At the one-shot HSE06 on r²SCAN+rVV10 orbitals and geometries level, a free-standing (101) film of 7 cation layers cut from monoclinic (P21/c) ZrO2 (bare) (remark: not checked against measurements; the k-mesh can miss a band edge) shows an ionisation energy (mean of both faces) of 7.13 eV, an electron affinity (mean of both faces) of 1.49 eV and a computed band gap (counting any surface states) of 5.65 eV. At the one-shot HSE06 on r²SCAN+rVV10 orbitals and geometries level, a freestanding Hf₀.₅Zr₀.₅O₂ membrane with (001) faces and 6 cation layers, derived from the tetragonal P42/nmc polymorph (indices based on a 3.6 × 3.6 × 5.2 Å unit cell, layered Hf/Zr ordering, 2 adsorbed HCl per face, 26 Å² surface cell) (remark: not checked against measurements; sensitive to the arrangement of H; the k-mesh can miss a band edge) shows an ionisation energy (mean of both faces) of 8.76 eV, an electron affinity (mean of both faces) of 3.78 eV and a computed band gap (counting any surface states) of 4.98 eV. According to one-shot HSE06 on r²SCAN+rVV10 orbitals and geometries, a slab model of the monoclinic HfO₂ (111) surface (P21/c, free-standing, 3 cation layers) (4 O per face in a 49 Å² surface unit cell, each replaced with 2 F) (remark: this method missed its lab check; the k-mesh can miss a band edge) has an ionisation energy (from the bulk band edge, mean of both faces) of 10.48 eV. At the one-shot HSE06 on r²SCAN+rVV10 orbitals and geometries level, the 6-cation-layer rutile (P42/mnm) TiO₂(100) slab in vacuum ((2×2) surface cell of 54 Å², 3 H₂O adsorbed per side) (remark: this method missed its lab check; sensitive to the arrangement of H; the k-mesh can miss a band edge) shows an ionisation energy (from the bulk band edge, mean of both faces) of 7.20 eV.